First-principles data

vdW-DF3-opt2 predicts that orthorhombic YTaN2O(010) (space group Pmc2_1) (film thickness 18.4 Å) has an electron affinity (EA) of 3.07 eV.
DFT-HSE06 gives monoclinic BiTeS(001) (space group C2/m) (film thickness 22.5 Å) an electron affinity (EA) of 4.19 eV.
WC predicts that the (110) surface of LiTlSe2 (space group I-42d) (6.3 Å film) has an electron affinity (EA) of 4.40 eV.
DFT-r2SCAN predicts that a (001) film of Ba2CuP2O8 (about 13 Å thick, with Se for the outermost O) has an electron affinity (EA) of 6.11 eV.
Experiment gives HfO2 (phase not stated) an electron affinity of 2.5 eV. r2SCAN+SOC gives monoclinic hafnium oxide(100) (film thickness 10.0 Å) an electron affinity (EA) of 3.32 eV.
DFT-HSE06 gives tetragonal ordered Cd0.6Hg0.4S0.8Se0.2(100) (space group I-4m2) (film thickness 8.3 Å) an electron affinity (EA) of 4.32 eV.
DFT-HSE06 gives trigonal CaAg2S2(11-20) (space group P-3m1) (film thickness 4.1 Å) an electron affinity (EA) of 3.10 eV.
DFT-PBEsol gives the (100) surface of Zn3SSeTe (space group Imm2) (8.1 Å film) an electron affinity (EA) of 3.75 eV.
mTASK gives a 2D form of rhombohedral silicon phosphide (space group R-3m) (layer count 1) an electron affinity (EA) of 3.51 eV.
mTASK gives a thin (010)-oriented layer of HCdOF (roughly 11 angstroms thick, using the ordered phase's crystallographic axes, outermost fluorine atoms replaced by chlorine) an electron affinity (EA) of 3.47 eV.
DFT-PBEsol gives orthorhombic Bi2SSe2(010) (space group Pnma) (film thickness 4.1 Å) an electron affinity (EA) of 4.57 eV.
DFT (LDA) gives the Br_I defect (site 1 of 2) in a sheet of zirconium diiodide (sublattice concentration 1/24) an electron affinity (EA) of 3.95 eV.
DFT-r2SCAN predicts that the (110) surface of PbZrF6 (space group Cmme) (12.5 Å film) has an electron affinity (EA) of 2.99 eV.
HSE06+D3 predicts that a 2D form of monoclinic Hf3Se4Te2 (space group C2/m) (layer count 1) has an electron affinity (EA) of 4.72 eV.
DFT-PBEsol predicts that monoclinic lanthanum sulfide(010) (space group C2/m) (film thickness 12.6 Å) has an electron affinity (EA) of 2.77 eV.
DFT-r2SCAN predicts that monoclinic ordered Ga2Se1.5Te1.5(010) (space group Cm) (film thickness 6.1 Å) has an electron affinity (EA) of 3.98 eV.
HISS gives the Va_Se^{0} defect (next to 2 Al and 1 Ga) in a sheet of GaAlSe3 (calculated in a cell of 60 atoms) (remark: doubtful) an electron affinity (EA) of 3.88 eV.
DFT-PBEsol gives tetragonal SrB2C2(100) (space group P4/mbm) (film thickness 5.4 Å) an electron affinity (EA) of 2.93 eV.
In the lab, ZnO (P63mc) shows an electron affinity of 4.3 eV (quoted as conduction band energy). DFT-HSE06 gives the (100) surface of ZnO (space group Pbca) (8.2 Å film) an electron affinity (EA) of 3.54 eV.
DFT (LDA) gives the (11-20) surface of CsScS2 (space group R3m) (5.7 Å film) an electron affinity (EA) of 2.58 eV.
DFT-HSE06 predicts that the (100) surface of AgSbS (space group Pnma) (12.3 Å film) has an electron affinity (EA) of 4.19 eV.
DFT-PBEsol predicts that rhombohedral HgZn2S2Se(11-20) (space group R3m) (film thickness 3.9 Å) has an electron affinity (EA) of 3.71 eV.
r2SCAN+D3(BJ)-ATM gives orthorhombic ZnInNO(100) (space group Pca2_1) (film thickness 11.7 Å) an electron affinity (EA) of 4.85 eV.
DFT-r2SCAN gives the (010) surface of In2B2As3Sb (space group Cm) (9.3 Å film) an electron affinity (EA) of 4.31 eV.
DFT-HSE06 gives substitutional vanadium on the zirconium site in a sheet of ordered Zr0.5Ti0.5I2 (sublattice concentration 1/6) an electron affinity (EA) of 3.47 eV.
DFT-r2SCAN predicts that monoclinic Sc4TiO4Se4(110) (space group C2/m) (film thickness 10.1 Å) has an electron affinity (EA) of 5.04 eV.
DFT-PBEsol predicts that monoclinic InGaBP3(010) (space group Cm) (film thickness 3.7 Å) has an electron affinity (EA) of 3.82 eV.
HSE12s+SOC predicts that rhombohedral FrKCl2(11-20) (space group R-3m) (film thickness 9.3 Å) has an electron affinity (EA) of 1.32 eV.
r2SCAN+D4 gives the (100) surface of MgCdS2 (space group P-4m2) (10.2 Å film) an electron affinity (EA) of 3.66 eV.
DFT-r2SCAN gives triclinic potassium trichloride(001) (space group P-1) (film thickness 7.6 Å) an electron affinity (EA) of 4.29 eV.
DFT (LDA) predicts that orthorhombic ordered Cs0.5Li0.5CuBr2(100) (space group I222) (film thickness 9.8 Å) has an electron affinity (EA) of 3.22 eV.
PBEsol+D3(BJ) gives monoclinic ordered In0.4Ga0.6P0.4Sb0.6(010) (space group Cm) (film thickness 6.4 Å) an electron affinity (EA) of 4.56 eV.